{"formula": "TaZn₃", "sg": "Pm3̄m", "xc": "revTPSS", "mass density [g/cm^3]": 10.88, "density of states at the Fermi level [per eV per atom]": 0.30}
{"formula": "CaBeO₂", "sg": "I4̄2d", "xc": "a fit to the RPA's screening (on r2SCAN's bands)", "inverse screening length μ [Å⁻¹]": 1.48}
{"formula": "LiBaAgSiTe₄", "sg": "I4̄", "xc": "HSE06+D3", "E_f [eV/atom]": -0.83}
{"formula": "Os₃AgB₂", "sg": "P6̄m2", "xc": "r2SCAN+rVV10", "mass density [g/cm^3]": 16.05, "formation energy with respect to competing phases [meV/atom]": 259, "E_coh per atom [eV/atom]": 6.84, "density of states at the Fermi level [per eV per atom]": 0.49}
{"formula": "Sn₂GeAs₂", "sg": "R3̄m", "xc": "optB86b-vdW", "mass density [g/cm^3]": 6.41, "formation energy with respect to competing phases [meV/atom]": 69, "density of states at the Fermi level [per eV per atom]": 0.31}
{"formula": "columbite-type NiV₂O₆", "case": "(0 1 0) face", "xc": "r2SCAN+U", "E_vac − E_VBM [eV]": 8.04}
{"formula": "IrZnTl₂", "sg": "P4₂/mnm", "xc": "HSE", "computed bandgap energy [eV]": 0.09}
{"formula": "Pd₃Cu₁₂Si₄", "sg": "I4̄3d", "xc": "r²SCAN", "E_f [eV/atom]": -0.15}
{"formula": "Ti5Ta3N9", "sg": "P1", "xc": "r²SCAN", "intermediate-to-maximum principal plasma frequency ratio": 0.72, "flat-surface solar absorptance [%]": 34, "T_vis (daylight, 10 nm thick film) [%]": 51, "negative of the ratio of the real to the imaginary part of the permittivity at 633 nm": 1.37, "reflectivity at 633 nm [%]": 73, "polarised reflectance contrast ΔR at 633 nm [points]": 2}
{"formula": "Zn₂PbN", "sg": "P6₃/mmc", "case": "(101̄6) face", "xc": "r²SCAN", "surface formation energy [J/m^2]": 0.50}
{"formula": "MgAl₂GeN₄", "sg": "I4̄2m", "xc": "DD-RSH-CAM with spin-orbit coupling", "computed Eg^dir − Eg (DD-RSH-CAM) [eV]": 0.00}
{"formula": "Na₂SeS₄", "sg": "Pnma", "xc": "r²SCAN", "G [GPa]": 9, "Young's modulus of elasticity [GPa]": 23}